K5PdO2I (space group P4/mmm), Ba(K) defect (14-fold site), 1 in 20 by hybrid DFT (HSE06) → substitution energy -0.53 eV
CuBC4N4 (space group P-43m), Al(N) defect, 1 in 16 by hybrid DFT (HSE06) → calculated widest gap near the Fermi level 2.522 eV, calculated gap between filled and empty levels 2.522 eV, net spin moment of the cell 2 μB, largest spin moment on one atom 0.767 μB
Mg2YAs2 (space group P-3m1), (10-11) facet, 13.1 Å film by HSEsol → work function 2.39 eV
FePdNi4 (space group C2/m), (100) surface, 7.5 Å film by DFT (PBEsol) → mean distance to the nearest neighbour 2.415 Å, distance between the film's outermost nuclei 6.096 Å, shortest distance between two atoms 2.357 Å
Mg10Ag12CdPb (space group C2/m) by HSE12s → density of states within about 0.4 eV of the Fermi level 0.254 states/eV per atom
Pd4CuAg (space group P-1) by PBEsol+DMFT → largest lasting moment of a d shell in the paramagnet 0.078 μB, largest instantaneous moment of a d shell 0.640 μB, mass enhancement of the quasiparticles 1.107
NaRhS2 (space group P-3m1) by MACE-MPA-0 (machine-learned potential) → bulk modulus 46 GPa
Mg10NiRh7Bi2 (space group Imm2), middle pair by DFT (PBEsol) → density of states within about 0.4 eV of the Fermi level 0.527 states/eV per atom, interaction energy of the pair (negative for attraction) -0.007 eV
Ga2AlTe3 (space group C2/m), Xe(i)[0] defect, 36-atom cell, from the pure elements by r2SCAN+D3(BJ) → defect formation energy 3.70 eV
Ag2AlF5, (010) surface slab, about 14 Å thick (on the ordered crystal's own axes), with Cl for the outermost F by PBEsol+D3 → calculated band gap 1.19 eV
NiCl2 (space group P63mc) by rVV10 → net moment 0.67 μB per atom
LaIr2GeP (space group P4/nmm) by DFT (PBEsol) → bulk modulus 183 GPa